DFT results

Within DFT-r2SCAN, Cs2Au3Zn3 (space group R-3m) is found to have a V/N of 29.1 Å3/atom.

SrHgB2O5 (space group P-1) was studied in HSE06, on the structure from r²SCAN, where its high-frequency dielectric constant (HSE06) equals 2.95.

Cu3In7 (space group Im-3m) was studied in DFT-r2SCAN, where its formation energy per atom equals 0.00 eV atom⁻¹.

Measurements on PbHfO3 (perovskite) find a static permittivity of 100. PbHfO3 (space group R3c) was studied in DFT-r2SCAN, where its total (electronic + ionic) dielectric constant equals 66.3.

Ba4InO (space group Cmcm) was studied in r²SCAN+rVV10, where its V/N equals 36.5 Å3/atom.

Within DFT-HSE06, LaNdRhIrO6 (space group P21) (remark: 4f levels left out) is found to have a calculated minimum direct band gap of 2.18 eV.

ZnGeAs2 (space group Pna21) was studied in DFT-HSE06, where its net magnetic moment μ equals 0.00 Bohr magnetons per atom.

TlCuTe2 (space group P-4m2) (temperature: 300) was studied in Boltzmann equation in PET-MAD, on a structure that the potential relaxed and DFT didn't, where its mean phonon thermal conductivity κph at room temperature from the Peierls-Boltzmann equation with a learned interatomic potential equals 5.21 W/m·K, its κph at room temperature along the most thermally conductive direction, from the BTE using a machine learning potential (MLP) equals 5.77 W/m·K, its lowest principal lattice thermal conductivity (LTC) at room temperature from a phonon BTE calculation with a machine learning potential (MLP) equals 4.10 W/m·K, its max-to-min anisotropy ratio of the phonon thermal conductivity at room temperature from BTE calculations with a machine-learned force field equals 1.41, its average isotopically pure lattice thermal conductivity at room temperature (BTE, machine-learning potential) equals 5.26 W/m·K and its mean ratio of phonon linewidth to phonon frequency at room temperature from the Boltzmann equation with MLIP force constants equals 1.72 %.

Within r²SCAN+rVV10, InGaSe3 (space group R3m) is found to have a modulus of elasticity in shear of 20 GPa and an elastic modulus (E) of 51 GPa.

Be4GeTe5 (space group P3m1) was studied in DFT-HSE06, where its calculated minimum direct band gap equals 1.97 eV.

Within DFT-r2SCAN, TbDyTe2 (space group R-3m) is found to have a V/N of 29.1 Å3/atom.

Within Boltzmann equation in the hybrid HSE06, HgGaAlSiAs4 (space group I-4) (temperature: 300, grain: 50) is found to have a mode-averaged relative phonon linewidth ⟨Γ/ω⟩ (HSE06 + BTE, 300 K) of 0.77 % and an off-diagonal share of the lattice thermal conductivity at room temperature in an HSE06 BTE calculation of 0.86 %.